First-principles data

hybrid DFT (HSE06) predicts that ordered Mg0.5Zn0.5Hf0.5Ti0.5N2 (P2/m) has an average bond length from Mg to its 6 closest atoms of 2.209 angstrom and an average bond length from Zn to its 6 closest atoms of 2.278 angstrom. hybrid DFT (HSE06) gives K3Mg2BiO6 (C2/m) an average bond length from Mg to its 6 closest atoms of 2.176 angstrom.